First-principles data

Q: What does ωB97M-V//PBE0-D3(BJ) give for the gas-phase reaction HfCl3(NHtBu) → HfCl3(NH2) + Me2C=CH2 (remark: not checked against measurements)?
A: The Gibbs energy of reaction at 298 K and 1 bar is 17 kJ/mol and the Gibbs energy of reaction at 500 K and 1 bar is -24 kJ/mol.